{"formula": "Pt6Ge2Si", "sg": "P-6", "xc": "DFT (PBEsol)", "formation energy per atom [eV per atom]": -0.47}
{"formula": "Au3Cu3Sn5Sb", "sg": "P3m1", "xc": "LAK", "remark": "doubtful: it includes the strain energy of another functional's geometry", "formation energy per atom [eV per atom]": 0.07}